First-principles data

Q: What does r2SCAN+rVV10 give for Fm-3m Al(111) on Pnma IrGe(001), fit 4?
A: The separation work is 2.67 J/m², the minimum interfacial distance is 2.51 Å and the work function of the film minus that of the substrate is -0.682 eV.

Task: estimate the r2SCAN+rVV10 result for a MgSc2S4(100) [Fd-3m]/InPO4(011) [Cmcm] junction.
Answer: separation work 1.35 J/m², minimum interfacial distance 1.91 Å and dipole potential step across the interface 0.826 eV